formula, space group, system, functional, remark, result
Ni2Al5, R-3m, -0.8% (0001) biaxial strain, DFT (PBEsol), -, DOS near EF (about ±0.2 eV) 0.395 states/eV per atom; total energy per atom referenced to zero strain 1.181 meV/atom; avg. in-plane stress (+ = tension) -1.688 GPa
Hf2TiMoSi4, Pm, +2% (001) biaxial strain, r2SCAN+rVV10, -, DOS near EF (about ±0.2 eV) 0.516 states/eV per atom
CsCl-type CoGa, -, -0.8% [111] uniaxial strain, DFT (PBEsol), -, DOS near EF (about ±0.2 eV) 0.610 states/eV per atom; mean carrier speed at the Fermi energy 2.589 10⁵ m/s; total energy per atom referenced to zero strain 0.707 meV/atom; uniaxial stress σ (positive in tension) -2.494 GPa
HfZr4C2N3, R3m, at p = 8 GPa, DFT (PBEsol), doubtful, DOS near EF (about ±0.2 eV) 0.235 states/eV per atom
WMoC2, R-3m, on the lattice of TaMoC2, DFT (PBEsol), -, DOS near EF (about ±0.2 eV) 0.592 states/eV per atom; mean carrier speed at the Fermi energy 6.006 10⁵ m/s
Fe5Ni3, C222, -1% (001) biaxial strain, DFT-LDA, -, DOS near EF (about ±0.2 eV) 0.843 states/eV per atom; degree of spin polarisation around EF -56.11 %; maximum local spin moment 2.648 μB
WCrSi4, Cmmm, -, DFT (PBEsol), -, DOS near EF (about ±0.2 eV) 0.113 states/eV per atom
CeHf3Si4, Pm, +1% [100] uniaxial strain, WC, doubtful, DOS near EF (about ±0.2 eV) 0.676 states/eV per atom